Computed values

With r²SCAN+U, we obtain for Na2SrNpBr8 (No. 10) a magnitude of the Np spin magnetic moment with spin-orbit coupling of 2.84 μ_B.

Calculations on MgTh8S17 (C2/m) with DFT (r2SCAN) yield an avg. Bader vol. (Mg) of 5.5 Å³, an avg. Bader vol. (Th) of 20.3 Å³ and an avg. Bader vol. (S) of 27.3 Å³.

Calculations on SrNp4O12 (No. 12) with r²SCAN+U yield a hull distance of 74 meV atom⁻¹ and a density of 6.98 g/cm3.

With DFT (r2SCAN), we obtain for YZrSi2 (No. 38) a G-modulus of 77.7 GPa, a Young's modulus (Y) of 191 GPa, a Poisson ratio (ν) of 0.23, a density of 5.02 g/cm3, a bulk modulus under hydrostatic loading of 116 GPa and an elastic anisotropy index Aᵁ of 0.57.